DFT results

Formula; Case; Method; Atomic charge of La from Bader analysis [e]; Combined Bader charge of the ligands [e]; Outward shift of the La atom [Å]; Shortest bond distance from the La atom to the surface [Å]; Nb(La–surface), remaining
unfunctionalized hexagonal La2O3(0001); top La atom (originally bonded to 6 O) carrying 2 CH3COO (the surface has 2 H on its O atoms), 1.20 nm² supercell; r2SCAN+rVV10; 2.12; -1.64; 0.10; 2.30; 5